Computed values

Cu2BiO4 (C2/c, #15), Sb replacing Bi, 1 out of 4 by r²SCAN (remark: doubtful) => substitution energy -0.5 eV
Pb4Sn3S4Se3 (Cm), Cl substituting for S (site 3 of 4), 1 in 12 by HSE (remark: doubtful: it includes the strain energy of another functional's geometry) => substitution energy -0.3 eV
BaSrMg2Bi4 (I4mm), Pb substituting for Bi (site 2 of 3), 1 in 20 by r²SCAN (remark: doubtful) => substitution energy 1.1 eV
Fe6AlGe (P4/mmm, #123), As replacing Ge, 1 out of 4 by GGA-PBEsol => substitution energy 0.4 eV
Ga2S2Te (I41md), Pd substituting for Ga, 1 in 12 by r²SCAN => substitution energy 2.8 eV
1T-titanium disulfide, Ag replacing Ti, 1 out of 9 by r2SCAN+D3(BJ) => substitution energy 6.4 eV
Zr2TiSnS8 (P2/m, #10), As replacing S (site 2 of 4), 1 out of 16 by r2SCAN+D3(BJ)-ATM+SOC (remark: doubtful: it includes the strain energy of another functional's geometry) => substitution energy 2.9 eV
CoGa4Al (I4/mcm), Zn substituting for Al, 1 in 4 by HSE => substitution energy 0.6 eV
TaNb2VN4 (P-6m2, #187), W replacing vanadium, 1 out of 4 by r²SCAN => substitution energy 1.3 eV
GeSi5 (Pm, #6), Al replacing Ge, 1 out of 8 by PET-OMat-S (machine-learned potential) => substitution energy 0.5 eV
Ti2Sn (P63/mmc, #194), Pd replacing Sn, 1 out of 12 by HSE => substitution energy 0.5 eV
SrAg2Al5 (Immm, #71), Au replacing Ag, 1 out of 8 by GGA-PBEsol => substitution energy -1.0 eV